orthorhombic InYO3 was studied in r2SCAN, where its electron effective mass equals 0.40 m_0.
Within r2SCAN+rVV10, Cs2LiScCl6 (cesium lithium scandium chloride) (R-3m) is found to have an electron effective mass of 7.60 m_0.
TiAmO3Cl (C2/m) was studied in r2SCAN, where its electron effective mass equals 4.60 m_0.
GaNpSn2Br8 (gallium neptunium tin bromide) (P2/m) was studied in r2SCAN+rVV10, where its electron effective mass equals 33.00 m_0.
Within r2SCAN, MgSbF5 (P21/c) is found to have an electron effective mass of 0.95 m_0.
Within r2SCAN+rVV10, C17H17O5P (P21) is found to have an electron effective mass of 43.00 m_0.
wurtzite-stannite CdLi2GeS4 was studied in r2SCAN, where its electron effective mass equals 0.31 m_0.
Within r2SCAN, intermetallic Li3AlBi2 (Ibam) is found to have an electron effective mass of 0.37 m_0.